First-principles data

crystal  space group  system  functional  remark  result
Ni2PrSb2  P4/nmm  -  RPBE  -  RPBE ΔE_ads(*H) -0.42 eV
TaGe  P213  (100) surface, slab: large  RPBE  -  RPBE ΔE_ads(*H) -0.35 eV
Cd3Cu8Zr(0001) surface  R3m  -  RPBE  -  RPBE ΔE_ads(*H) -0.435 eV; *CO adsorption energy ΔE from RPBE -0.74 eV; RPBE-calculated ΔE_ads(H) − ΔE_ads(CO) 0.31 eV
Y2Ni12As7  P-6  (10-10) surface  RPBE  -  RPBE ΔE_ads(*H) -0.65 eV; RPBE ΔE_ads(*S) -2.01 eV; RPBE adsorption energy difference E_ads(H) − E_ads(S) 1.36 eV
Ag2CdGeSe4  Pc  (010) surface  RPBE  relaxed again to a volume 10% larger than its try's  RPBE ΔE_ads(*H) 0.85 eV
Al2GeN4Zn(010) surface  Pmn21  -  RPBE  -  RPBE ΔE_ads(*H) -1.50 eV
Ge2Rh2Y(001) surface  I4/mmm  -  RPBE  -  RPBE ΔE_ads(*H) -0.11 eV; *CO adsorption energy ΔE from RPBE -0.869 eV; RPBE-calculated ΔE_ads(H) − ΔE_ads(CO) 0.76 eV
FeGe3(010) surface  P-1  -  RPBE  -  RPBE ΔE_ads(*H) 0.05 eV; RPBE ΔE_ads(*N) 0.57 eV; RPBE adsorption energy difference E_ads(H) − E_ads(N) -0.521 eV
BPd4(100) surface  C2/c  -  RPBE  -  RPBE ΔE_ads(*H) -0.35 eV
1T-titanium(IV) selenide(0001) surface  -  -  RPBE  -  RPBE ΔE_ads(*H) 0.83 eV
Li15Sn4(110) surface  I-43d  -  RPBE  -  RPBE ΔE_ads(*H) -0.49 eV; *OH adsorption energy ΔE from RPBE -2.08 eV; RPBE-calculated ΔE_ads(H) − ΔE_ads(OH) 1.60 eV
GaNb5(010) surface  Cmmm  -  RPBE  -  RPBE ΔE_ads(*H) -0.73 eV; RPBE ΔE_ads(*N) -2.15 eV; RPBE adsorption energy difference E_ads(H) − E_ads(N) 1.423 eV